When AgSrBa (I4mm, tetragonal) is calculated with r²SCAN, the interband ε2 (0.5 eV) is 18, the interband ε2 (0.75 eV) is 22, the interband ε2 (1 eV) is 24, the interband ε2 (1.25 eV) is 26, the interband ε2 (1.5 eV) is 17 and the interband ε2 (2 eV) is 7.9.
When Ti$_5$P$_3$ (P6$_3$/mcm, hexagonal) is calculated with r²SCAN, the interband ε2 (3 eV) is 11 and the interband ε2 (5 eV) is 10.
We ran r²SCAN on Zn$_4$Pt$_3$MgSr$_2$ (P$\bar{4}$m2, tetragonal) and found that its interband ε2 (0.5 eV) is 102, its interband ε2 (0.75 eV) is 58, its interband ε2 (1 eV) is 36, its interband ε2 (1.25 eV) is 25, its interband ε2 (1.5 eV) is 22 and its interband ε2 (2 eV) is 16.
We ran r²SCAN on In$_4$Rh$_4$La$_3$ (Immm, orthorhombic) and found that its interband ε2 (0.5 eV) is 67, its interband ε2 (0.75 eV) is 53, its interband ε2 (1 eV) is 36, its interband ε2 (1.25 eV) is 29, its interband ε2 (1.5 eV) is 25 and its interband ε2 (2 eV) is 21.
We ran r²SCAN on SnNiSb (Pmn2$_1$, orthorhombic) and found that its interband ε2 (0.5 eV) is 33, its interband ε2 (0.75 eV) is 21, its interband ε2 (1 eV) is 25, its interband ε2 (1.25 eV) is 28, its interband ε2 (1.5 eV) is 33 and its interband ε2 (2 eV) is 33.
We ran r²SCAN+rVV10 on BiSn$_3$ (P4/mmm, tetragonal) and found that its interband ε2 (3 eV) is 2.3 and its interband ε2 (5 eV) is 2.6.
When Ga$_2$FeTa$_3$Zr$_3$ (P$\bar{6}$2m, hexagonal) is calculated with r²SCAN, the interband ε2 (3 eV) is 14 and the interband ε2 (5 eV) is 13.
We ran r²SCAN on Al$_9$Rh$_2$Ba (P6/mmm, hexagonal) and found that its interband ε2 (3 eV) is 17 and its interband ε2 (5 eV) is 7.1.